Calculated properties

H-terminated Ge(111) (one H per top Ge atom) with 2.4 H per nm² replaced by Br, reaction H(surface) + 1/2 Br2(g) → Br(surface) + 1/2 H2(g), 1.25 nm² surface cell by r2SCAN+rVV10 (remark: this method missed its lab check on metals) -> mean reaction energy (from zero up to this coverage) -1.45 eV